compound, system, functional, remark, nuclear quadrupole coupling constant C_Q of ¹⁷O [MHz], ηQ
"InGaZnO4 (amorphous, low density, 5.24 g/cm³)", "O atom (bonded to 2 In and 1 Ga; 2.65 Å from the defect) at an O vacancy holding one H (charge -1; as H on metal; the missing O was bonded to 1 In and 2 Zn; nearest metals Zn at 1.9 Å, In at 2.4 Å, Zn at 2.8 Å, Ga at 3.2 Å and Ga at 3.4 Å)", r2SCAN, "such values missed their lab check; a learned potential made the glass; metals trap two of the electrons, and in HSE06 such forms are almost never as stable as charge +1", 2.99, 0.65